Calculated properties

hexagonal ZrRuC in P-62m, No. 189
functional: hybrid DFT (HSE06)
remark: doubtful: it includes the strain energy of another functional's geometry
ΔE<sub>f</sub>: -0.43 eV atom⁻¹

cubic RuCuGaAl in F-43m, No. 216
functional: optB88-vdW
ΔE<sub>f</sub>: -0.24 eV atom⁻¹

NbMo4Pt2Ru in P-4m2
functional: SOGGA11
ΔE<sub>f</sub>: -0.26 eV atom⁻¹

TiRu2Sb in P4/mmm
functional: MS2
ΔE<sub>f</sub>: -0.47 eV atom⁻¹

tetragonal InGa<sub>2</sub>AlAs<sub>4</sub> in I-42m, No. 121
functional: hybrid DFT (HSE06)
ΔE<sub>f</sub>: -0.47 eV atom⁻¹

orthorhombic NaVTe<sub>3</sub> in C222<sub>1</sub>, No. 20
functional: vdW-DF-cx
remark: doubtful: it includes the strain energy of another functional's geometry
ΔE<sub>f</sub>: -0.38 eV atom⁻¹

rhombohedral Tl<sub>2</sub>O<sub>6</sub>BrCl in R3m, No. 160
functional: DFT (r2SCAN)
ΔE<sub>f</sub>: -0.30 eV atom⁻¹

tetragonal W<sub>2</sub>Ti<sub>2</sub>GeSi<sub>7</sub> in P4mm, No. 99
functional: SOGGA11
ΔE<sub>f</sub>: -0.22 eV atom⁻¹